* Au$_{16}$PdPt$_{3}$U$_{4}$ in P-43m: PBEsol density 17.94 g/cm³, mean distance to the nearest neighbour 2.840 Å, lattice constant a 7.628 Å, mean distance from Pd to its 16 nearest neighbours 3.197 Å, mean distance from Pt to its 16 nearest neighbours 3.197 Å
* B$_{2}$La$_{4}$NO$_{4}$ in Cm: PBEsol density 7.002 g/cm³, mean distance to the nearest neighbour 1.932 Å, lattice constant a 12.26 Å, lattice constant b 3.677 Å, lattice constant c 9.033 Å, β of the conventional cell 130.2 °
* AuMg$_{2}$Pd$_{3}$Zn$_{10}$ in Cm: r2SCAN density 8.325 g/cm³, mean distance to the nearest neighbour 2.611 Å, lattice constant a 10.37 Å, lattice constant b 8.497 Å, lattice constant c 5.743 Å, β of the conventional cell 106.2 °
* Mg$_{4}$Se$_{3}$SnTe$_{2}$ in Cm: HSE06 density 3.865 g/cm³, mean distance to the nearest neighbour 2.635 Å, lattice constant a 21.86 Å, lattice constant b 4.411 Å, lattice constant c 6.426 Å, β of the conventional cell 100.9 °
* Sr2CaNi9 in R3m: r2SCAN density 6.860 g/cm³, mean distance to the nearest neighbour 2.548 Å, lattice constant a 5.067 Å, lattice constant c 24.29 Å, mean distance from Ca to its 16 nearest neighbours 3.056 Å, mean distance from Sr to its 16 nearest neighbours 3.075 Å
* GaNbTa in Fmm2: r2SCAN density 11.15 g/cm³, mean distance to the nearest neighbour 2.816 Å, mean distance from Nb to its 10 nearest neighbours 2.844 Å, mean distance from Ta to its 10 nearest neighbours 2.844 Å
* PdPt3Te7Se in P1: r2SCAN density 9.619 g/cm³, mean distance to the nearest neighbour 2.691 Å, lattice constant a 6.597 Å, lattice constant b 6.599 Å, lattice constant c 6.601 Å, mean distance from Se to its 4 nearest neighbours 2.765 Å
* Ir$_{10}$MoV in Imm2: r2SCAN density 20.10 g/cm³, mean distance to the nearest neighbour 2.684 Å, lattice constant a 8.235 Å, lattice constant b 8.729 Å, lattice constant c 4.756 Å, mean distance from Mo to its 12 nearest neighbours 2.732 Å
* Ge$_{5}$SSe$_{3}$SnTe$_{2}$ in Cm: PBEsol density 5.900 g/cm³, mean distance to the nearest neighbour 2.681 Å, lattice constant a 13.72 Å, lattice constant b 4.021 Å, lattice constant c 11.50 Å, β of the conventional cell 116.8 °
* Cd4Hg4TeS7 in P1: HSE06 density 6.193 g/cm³, mean distance to the nearest neighbour 2.569 Å, lattice constant a 7.339 Å, lattice constant b 7.341 Å, lattice constant c 8.471 Å, mean distance from S to its 4 nearest neighbours 2.572 Å
* MoSnSe4 in Pmmn: r2SCAN+rVV10 density 6.191 g/cm³, mean distance to the nearest neighbour 2.582 Å, lattice constant a 3.479 Å, lattice constant b 12.46 Å, lattice constant c 6.567 Å, mean distance from Se to its 2 nearest neighbours 2.605 Å
* Ge$_{2}$HfMoZr in Cmmm: r2SCAN density 9.653 g/cm³, mean distance to the nearest neighbour 2.612 Å, lattice constant a 9.605 Å, lattice constant b 9.626 Å, lattice constant c 3.802 Å, mean distance from Hf to its 6 nearest neighbours 2.768 Å
* AgAl$_{4}$Cu$_{3}$O$_{8}$ in R-3m: HSE06 density 5.425 g/cm³, mean distance to the nearest neighbour 1.890 Å, lattice constant a 5.725 Å, lattice constant c 17.29 Å, mean distance from Cu to its 2 nearest neighbours 1.888 Å, mean distance from Ag to its 2 nearest neighbours 2.022 Å
* NbPb2 in Fddd: r2SCAN density 11.54 g/cm³, mean distance to the nearest neighbour 2.959 Å, lattice constant a 5.859 Å, lattice constant b 10.07 Å, lattice constant c 19.80 Å, mean distance from Pb to its 15 nearest neighbours 3.468 Å
* BaCaZn4O6 in C2/m: HSE06 density 5.861 g/cm³, mean distance to the nearest neighbour 2.099 Å, lattice constant a 5.464 Å, lattice constant b 10.47 Å, lattice constant c 5.459 Å, β of the conventional cell 103.9 °
* Ag$_{3}$CuLaSi$_{2}$ in Pm: r2SCAN density 7.567 g/cm³, mean distance to the nearest neighbour 2.592 Å, mean distance from Ag to its 2 nearest neighbours 2.565 Å, mean distance from Cu to its 2 nearest neighbours 2.431 Å
* Ga2AlAsP2 in C2: PBEsol density 5.014 g/cm³, mean distance to the nearest neighbour 2.504 Å, lattice constant a 2.792 Å, lattice constant b 20.82 Å, lattice constant c 3.721 Å, β of the conventional cell 111.8 °
* Co$_{2}$Ir$_{5}$RhZr$_{8}$ in Cm: r2SCAN density 11.14 g/cm³, mean distance to the nearest neighbour 2.619 Å, lattice constant a 10.62 Å, lattice constant b 8.799 Å, lattice constant c 8.019 Å, β of the conventional cell 130.5 °
* TaWCo3 in Cc: r2SCAN density 14.13 g/cm³, mean distance to the nearest neighbour 2.373 Å, lattice constant a 5.266 Å, lattice constant b 8.239 Å, lattice constant c 6.431 Å, β of the conventional cell 114.1 °
* Br$_{3}$I$_{5}$Li$_{2}$Y$_{2}$ in Cm: HSE06+D3 density 4.135 g/cm³, mean distance to the nearest neighbour 2.896 Å, lattice constant a 14.66 Å, lattice constant b 8.425 Å, lattice constant c 8.661 Å, β of the conventional cell 126.9 °
* CGe$_{3}$Si$_{5}$Sn in Cm: r2SCAN density 4.090 g/cm³, mean distance to the nearest neighbour 2.241 Å, lattice constant a 12.62 Å, lattice constant b 3.839 Å, lattice constant c 9.367 Å, β of the conventional cell 119.0 °
* CrIr$_{4}$Ti$_{8}$V$_{3}$ in Pm-3m: PBEsol density 9.865 g/cm³, mean distance to the nearest neighbour 2.634 Å, lattice constant a 6.112 Å, mean distance from Cr to its 8 nearest neighbours 2.622 Å, mean distance from V to its 8 nearest neighbours 2.655 Å
* Ga$_{5}$InPd$_{4}$ in Cm: r2SCAN density 8.766 g/cm³, mean distance to the nearest neighbour 2.572 Å, lattice constant a 12.90 Å, lattice constant b 4.281 Å, lattice constant c 7.435 Å, β of the conventional cell 124.9 °
* SbIn3S6 in P21/m: r2SCAN density 4.564 g/cm³, mean distance to the nearest neighbour 2.508 Å, lattice constant a 10.77 Å, lattice constant b 3.880 Å, lattice constant c 12.63 Å, β of the conventional cell 114.8 °
* InFeGa in Cmcm: PBEsol density 7.975 g/cm³, mean distance to the nearest neighbour 2.447 Å, mean distance from Fe to its 14 nearest neighbours 2.867 Å
* Bi$_{6}$Ga$_{5}$In in C2/m: r2SCAN density 8.958 g/cm³, mean distance to the nearest neighbour 3.115 Å, lattice constant a 9.824 Å, lattice constant b 9.059 Å, lattice constant c 7.504 Å, β of the conventional cell 107.6 °
* Hf$_{2}$S$_{8}$SnZr in C2/m: r2SCAN+rVV10 density 4.935 g/cm³, mean distance to the nearest neighbour 2.549 Å, lattice constant a 12.67 Å, lattice constant b 7.308 Å, lattice constant c 7.324 Å, β of the conventional cell 125.2 °
* Na2LiNb3Rh3In3 in Imm2: HSE06 density 8.301 g/cm³, mean distance to the nearest neighbour 2.737 Å, lattice constant a 4.526 Å, lattice constant b 13.57 Å, lattice constant c 6.414 Å, mean distance from Li to its 8 nearest neighbours 2.732 Å
* Mg5Ag6Cd in C2/m: r2SCAN density 6.736 g/cm³, mean distance to the nearest neighbour 2.841 Å, mean distance from Cd to its 14 nearest neighbours 3.070 Å
* C$_{2}$In$_{12}$NP$_{3}$ in P1: r2SCAN density 6.766 g/cm³, mean distance to the nearest neighbour 2.458 Å, lattice constant a 6.352 Å, lattice constant b 7.441 Å, lattice constant c 8.240 Å, mean distance from N to its 6 nearest neighbours 2.432 Å
* Al$_{6}$Fe$_{3}$MnPt$_{2}$ in I4mm: PBEsol density 8.604 g/cm³, mean distance to the nearest neighbour 2.486 Å, lattice constant a 4.155 Å, lattice constant c 17.32 Å, mean distance from Fe to its 14 nearest neighbours 2.663 Å, mean distance from Mn to its 14 nearest neighbours 2.670 Å
* Bi7SbP6Se2 in Cm: PBEsol density 7.942 g/cm³, mean distance to the nearest neighbour 2.743 Å, lattice constant a 14.16 Å, lattice constant b 7.952 Å, lattice constant c 8.645 Å, β of the conventional cell 124.1 °